Calculated properties

InGaZnO4 (No. 10), H_i–F_i pair, Ga and Zn ordered in rows, charge +1, spin 1/2, about C1 symmetry, nucleus: Ga with 5 O at 1.88 to 2.07 Å, 1.91 Å from the atom with the most spin by HSE06 (remark: a lower, rearranged state exists; the isotropic part lacks core polarization) → Fermi contact term for ⁶⁹Ga -99.6 MHz, dipolar hyperfine coupling T(⁶⁹Ga) (A∥ = A_iso + 2T) -2.70 MHz